First-principles data

crystal	symmetry	method	net magnetization [Bohr magnetons per atom]
C₄Nb₉Zr₅	P4mm	r2SCAN meta-GGA	0.0
CsPd2AuS4	Cmmm	r²SCAN+rVV10	0.0
Ba₅Mn₂O₉	Imm2	PBE+U	0.0
CoSe (cobalt monoselenide)	I4/m	DFT (PBEsol)	0.0
As₂Li₂MgPd₂	R3̄m	r2SCAN meta-GGA	0.0
Br₆ClRb₂Ta	Fd3̄m	r2SCAN meta-GGA	0.0
Ge₄NaRe	I4/mcm	r2SCAN meta-GGA	0.0
BaC₂O₆Zn	P6₃/m	r2SCAN meta-GGA	0.0
KO₃Ru	Cmcm	DFT (PBE)	0.0
FeO₆Sr₂V	Fm3̄m	r2SCAN meta-GGA	0.0
BeNiTeU	P2₁/m	r²SCAN+rVV10	0.0
Lu₂Mo₃O₁₂ (lutetium molybdate)	Fmm2	r²SCAN+D4	0.0